Calculated properties

Sc2SeS2 in Immm, S on Se's site, in the growth that favours it most by r²SCAN with HSE06 band edges => formation energy with the Fermi level at midgap 0.10 eV